Calculated properties

1. Ca3Mg4 in P6_3/m, no. 176, Vac_Ca^{×}, 28-atom supercell, Mg-rich conditions: PET-OMat-S (machine-learned potential) E_f 0.7 eV
2. (1 1 0) LaYCrN4 surface in P2_1/m, no. 11, t_film = 7.6 Å: DFT-r2SCAN average nearest-neighbor distance 1.893 angstrom, film thickness (nucleus to nucleus) 7.424 angstrom, smallest interatomic separation 1.705 angstrom
3. (0 1 0) Hf3Ti2In surface in Cmmm, no. 65, t_film = 6.6 Å: DFT-HSE06 DOS near EF (about ±0.2 eV) 1.528 states/eV per atom
4. Sr4Mg5La in P4/mmm, (101) surface, 12.0 Å film: rMS-RPBEl workfunction 2.8 eV
5. CdGeO3 in R-3c, no. 167: DFT (LDA) calculated energy band gap 1.0 eV
6. Ga2SSeTe in Cc, no. 9, Br_Se, 1 of 6 replaced: DFT-PBEsol substitutional energy 1.0 eV
7. Ir2Cu3Al5 in C2/m: DFT-HSE06 calculated energy band gap 0.0 eV
8. TiHf5Zr3 in P-62m: AM05 atomic volume 21 Å3/atom